With GGA-PBEsol, we obtain for the cesium gold aluminum fluoride CsAuAlF6 (C2, No. 5) a calculated band gap Eg of 0.00 eV.

With HSE, we obtain for intermetallic La2AgAl7 (P4mm, No. 99) a calculated band gap Eg of 0.00 eV.

Calculations on Sr3Sc2O6 (I4/mmm) with HSE yield a calculated band gap Eg of 4.03 eV.

Calculations on Ti3Pt4 (I4/mmm) with AM05 yield a calculated band gap Eg of 0.00 eV.

With PBE0-1/3, we obtain for BaCa4O5 (C2/m) (on the lattice of BaSr4O5) a calculated band gap Eg of 6.01 eV.

Calculations on BaGa2O4 (barium gallate) (P21, No. 4) (on the lattice of SrGa2O4) with HSE yield a calculated band gap Eg of 5.17 eV.

Calculations on Pd3AgAuSn (Pm) with LDA yield a calculated band gap Eg of 0.00 eV.

Calculations on Ta2NbAsP2 (Amm2) (-2% uniaxial strain along [001]) with rev-vdW-DF2 yield a calculated band gap Eg of 0.00 eV.

Calculations on ordered Sn0.75Ge0.25O2 (R-3, No. 148) with GGA-PBEsol yield a calculated band gap Eg of 0.87 eV.

With r2SCAN+D3(BJ), we obtain for 2H-tantalum(IV) sulfide (P63/mmc, No. 194) (-3% biaxial strain in the (0001) plane) a calculated band gap Eg of 0.00 eV.

Calculations on the magnesium mercury cadmium sulfide MgHg2Cd2S5 (Imm2, No. 44) with HSE yield a calculated band gap Eg of 1.53 eV.

Calculations on Sc2Au3Zn (P-3m1) with LDA yield a calculated band gap Eg of 0.00 eV.

With HSE, we obtain for LaAgMo2O8 (silver lanthanum double molybdate) (I-4, No. 82) (+3% biaxial strain in the (001) plane) a calculated band gap Eg of 4.08 eV.

Calculations on the calcium palladium zinc germanide CaPdZnGe (R3m, No. 160) with HSE yield a calculated band gap Eg of 0.00 eV.

With HSE, we obtain for the yttrium indium oxide YIn5O9 (Cm, No. 8) a calculated band gap Eg of 2.70 eV.

Calculations on Ag2HgSnS2Te2 (Fmm2, No. 42) with LDA yield a calculated band gap Eg of 0.00 eV.

With HSE, we obtain for the lanthanum hafnium zirconium germanide La4HfZr3Ge4 (C2/m, No. 12) a calculated band gap Eg of 0.00 eV.

With HSE, we obtain for Ba4P2ClBr (P2/m, No. 10) a calculated band gap Eg of 1.90 eV.

Calculations on VPb2I6 (C2/m) with HSE yield a calculated band gap Eg of 2.80 eV.

Calculations on In3Ga2P2Sb3 (C2, No. 5) (-1.6% biaxial strain in the (010) plane) with GGA-PBEsol (remark: doubtful: the gap is so narrow that the bands may be crossed or inverted) yield a calculated band gap Eg of 0.14 eV.

With HSE, we obtain for intermetallic Zr2PtAl3 (Cmmm, No. 65) a calculated band gap Eg of 0.00 eV.

With HSE, we obtain for ordered GaAs0.5Sb0.5 (P-4m2, No. 115) (+2.25% biaxial strain in the (001) plane) a calculated band gap Eg of 0.58 eV. In the lab, unstrained GaAs0.5Sb0.5 (alloy, F-43m) shows a band gap of 0.81 eV.

With TPSS, we obtain for the cesium lithium telluride CsLiTe (P4/nmm, No. 129) a calculated band gap Eg of 2.57 eV.

With HSE, we obtain for the zinc manganese fluoride ZnMnF6 (R-3, No. 148) (on the lattice of ZnIrF6) a calculated band gap Eg of 4.71 eV.

Calculations on LaPt2Al (R-3m) with r²SCAN yield a calculated band gap Eg of 0.00 eV.

Calculations on Al4GaP3Se3 (Pmm2, No. 25) with HSE yield a calculated band gap Eg of 1.79 eV.

With HISS, we obtain for AlIn2Ga2As5 (Cm) a calculated band gap Eg of 1.54 eV.

With v2-sregTM, we obtain for HfTi4S4Se6 (P3m1, No. 156) a calculated band gap Eg of 0.00 eV.

Calculations on intermetallic CoCuIn3 (P3m1, No. 156) (+3% biaxial strain in the (11-20) plane, other dimensions held) with HSE yield a calculated band gap Eg of 0.00 eV.

Calculations on SrMo2Si2C (P4/mmm, No. 123) (+2.4% shear strain between [100] and [001]) with HSE yield a calculated band gap Eg of 0.00 eV.

With HSE12, we obtain for intermetallic VWIrAu (Pmmm, No. 47) a calculated band gap Eg of 0.00 eV.

With HSE, we obtain for the hafnium zirconium titanium nitride Hf2ZrTiN4 (Pmmm, No. 47) a calculated band gap Eg of 0.00 eV.